Simulation summary

Q: What does r2SCAN+D4 give for GeSb2Se4 [R3m]?
A: The ρ_calc is 5.74 g/cm³ and the decomposition energy (negative if stable) is 44 meV atom⁻¹.

Q: What does HSE give for Mg4GeN4 [P-1, triclinic]?
A: The magnetic moment is 0.00 Bohr magnetons per atom.

Task: estimate the r²SCAN result for HoCuPb [P6_3/mmc, hexagonal].
Answer: formation energy per atom -0.43 eV/atom

Task: estimate the the study of a defect (r2SCAN+rVV10, against HSE06's band edges) result for vanadium replacing copper in CuGaTeSe [I2_12_12_1, orthorhombic].
Answer: defect formation energy E_f (EF at midgap, most favorable chemical potentials) 1.41 eV

Task: estimate the r²SCAN result for a hydrogen interstitial in Zr3SiO8 [I-42m, tetragonal].
Answer: ΔV_rel(H_i) 8.0 Å3 and total magnetic moment of the cell with one extra H atom relative to the pristine cell 0.99 μB

Q: What does r2SCAN+rVV10 give for ZrCoGa [P-62m, hexagonal]?
A: The formation energy per atom is -0.54 eV/atom.

Q: What does r²SCAN give for Y7NbSi8O28 [P1]?
A: The elastic shear modulus is 63 GPa and the elastic modulus is 166 GPa.

Q: What does an independent-particle absorption spectrum (r2SCAN, shifted to HSE06's gap) give for Mg3SeS2 [Cmc21] (gap: HSE06, wavelength: 589, thickness: 500)?
A: The calculated blueshift of the optical absorption onset from the electronic band gap is 0.09 eV, the refractive index at 589 nm is 2.07 and the birefringence (λ = 589 nm) is 0.021.